amorphous SiO2 surface with an OH density of 4.1 nm⁻², reaction [C4H10O3P]* + Ru(tmm)(CO)3 → [C4H10O3P]Ru(tmm)(CO)2* + CO (Ru(tmm)(CO)3 = tricarbonyl(trimethylenemethane)ruthenium) at a full inhibitor layer of butylphosphonic acid (bound by BuPO3H2 + OH* → PC4H10O3* + H2O; 3.4 per nm²), 1.45 nm² slab cell, gas phase at 10 Pa
functional: transition-state theory on HSE06-D3(BJ)//r2SCAN+rVV10
remark: not checked against measurements; an unconfirmed saddle; one patch of a glass that a learned potential made; the slab has a lower form; with estimated vibrations
log10(r_net / s⁻¹) per site at 150 °C, competing reactions neglected: -17.0
log10(r_net / s⁻¹) per site at 250 °C, competing reactions neglected: -14.1
log10(r_net / s⁻¹) per site at 350 °C, competing reactions neglected: -12.1

HfO2 (amorphous, 6.7 surface F per nm²), reaction MoF6 → MoF5* + F* (with one of the surface's O pulled off it and onto the Mo in the product's settled form), 1.19 nm² slab cell, gas phase at 10 Pa
functional: transition-state theory on rev-vdW-DF2//r2SCAN+rVV10
remark: this method missed its lab check on sticking probabilities; includes a rearrangement of the surface; one patch of a glass that a learned potential made; the product can fall back, so it assumes a further step that takes 1 s; the slab has a lower form
log10(r_net / s⁻¹) per site at 150 °C, competing reactions neglected: 4.2
log10(r_net / s⁻¹) per site at 250 °C, competing reactions neglected: 4.0
log10(r_net / s⁻¹) per site at 350 °C, competing reactions neglected: 1.7
log10(r_net / s⁻¹) per site at 450 °C, competing reactions neglected: -0.2

bare Ru(0001), reaction Ti(NMe2)4 → C8H23N4Ti* + H* (by C-H scission; Ti(NMe2)4 = tetrakis(dimethylamido)titanium) at a full inhibitor layer of bis(dimethylamino)dimethylsilane (bound by SiMe2(NMe2)2 → SiC6H17N2* + ½ H2; 1.9 per nm²), less one molecule per cell,, 1.57 nm² cell, gas at 10 Pa
functional: transition-state theory on r2SCAN+rVV10
remark: not checked against measurements; assumes that the H is carried off; with estimated vibrations
log10(r_net / s⁻¹) per site at 150 °C, competing reactions neglected: 2.1
log10(r_net / s⁻¹) per site at 250 °C, competing reactions neglected: 0.4
log10(r_net / s⁻¹) per site at 350 °C, competing reactions neglected: -0.8

clean (110) facet of W, reaction SiH(NMe2)3 → Si(NMe2)3* + H* (SiH(NMe2)3 = tris(dimethylamino)silane) at a full inhibitor layer of (dimethylamino)trimethylsilane (bound by SiMe3(NMe2) → SiC5H14N* + ½ H2; 2.0 per nm²), 1.48 nm² slab cell, gas phase at 10 Pa
functional: transition-state theory on rev-vdW-DF2//r2SCAN+rVV10
remark: not checked against measurements; a product has no bond to the surface, and might desorb; from a constrained structure, not a true saddle; other bonds change too; with estimated vibrations
log10(r_net / s⁻¹) per site at 150 °C, competing reactions neglected: -18.7
log10(r_net / s⁻¹) per site at 250 °C, competing reactions neglected: -15.9
log10(r_net / s⁻¹) per site at 350 °C, competing reactions neglected: -14.0

NH2/NH3-terminated AlN(0001), with NH2 on 3/4 and NH3 on 1/4 of the topmost Al atoms, reaction N-H* + HfCp(NMe2)3 → N-Hf(C5H5)(NMe2)2* + HNMe2 (HfCp(NMe2)3 = (cyclopentadienyl)tris(dimethylamido)hafnium), 1.00 nm² slab cell, gas phase at 10 Pa
functional: transition-state theory on r2SCAN+rVV10
remark: this method missed its lab check on sticking probabilities; an upper limit; the final products' energy is unknown; the polar slab has an unscreened field; the product isn't quite the equation's
log10(r_net / s⁻¹) per site at 150 °C, competing reactions neglected: -20.9
log10(r_net / s⁻¹) per site at 250 °C, competing reactions neglected: -17.7
log10(r_net / s⁻¹) per site at 350 °C, competing reactions neglected: -15.6
log10(r_net / s⁻¹) per site at 450 °C, competing reactions neglected: -14.0

clean (111) facet of Cu, reaction Hf(NEtMe)4 → C12H31HfN4* + H* (by C-H scission; Hf(NEtMe)4 = tetrakis(ethylmethylamido)hafnium) at a full inhibitor layer of 3-hexyne (bound by hexyne → C6H9* + ½ H2; 2.7 per nm²), 1.48 nm² slab cell, gas phase at 10 Pa
functional: transition-state theory on optB88-vdW//r2SCAN+rVV10
remark: not checked against measurements; a product has no bond to the surface, and might desorb; an unconfirmed saddle; assumes that the H is carried off; the inhibitors move aside, over an unknown barrier; with estimated vibrations
log10(r_net / s⁻¹) per site at 150 °C, competing reactions neglected: -10.5
log10(r_net / s⁻¹) per site at 250 °C, competing reactions neglected: -9.3
log10(r_net / s⁻¹) per site at 350 °C, competing reactions neglected: -8.5

amorphous TiO2 surface with an OH density of 4.1 nm⁻², reaction O-H* + HfCl4 → O-HfCl3* + HCl at a full inhibitor layer of 3-hexyne (bound by hexyne + H* → C6H11*; 2.7 per nm²), less one molecule per cell,, 1.46 nm² slab cell, gas phase at 10 Pa
functional: transition-state theory on optB88-vdW//r2SCAN+rVV10
remark: not checked against measurements; an unconfirmed saddle; one patch of a glass that a learned potential made; the separated products may be too high; with estimated vibrations
log10(r_net / s⁻¹) per site at 150 °C, competing reactions neglected: -1.2
log10(r_net / s⁻¹) per site at 250 °C, competing reactions neglected: 1.9
log10(r_net / s⁻¹) per site at 350 °C, competing reactions neglected: 3.7

H/O/TiN(111) with a full O layer on the next-layer N sites and an H:O ratio of 1:3, H sitting on O, reaction O-H* + Ru(EtCp)(NC4H4) → O-Ru(EtCp)* + pyrrole (Ru(EtCp)(NC4H4) = (ethylcyclopentadienyl)(pyrrolyl)ruthenium), 0.93 nm² slab cell, gas phase at 10 Pa
functional: transition-state theory on r2SCAN+rVV10
remark: this method missed its lab check on sticking probabilities; a higher saddle may lie on the way; an unconfirmed saddle
log10(r_net / s⁻¹) per site at 150 °C, competing reactions neglected: -5.7
log10(r_net / s⁻¹) per site at 250 °C, competing reactions neglected: -4.2
log10(r_net / s⁻¹) per site at 350 °C, competing reactions neglected: -3.7
log10(r_net / s⁻¹) per site at 450 °C, competing reactions neglected: -3.3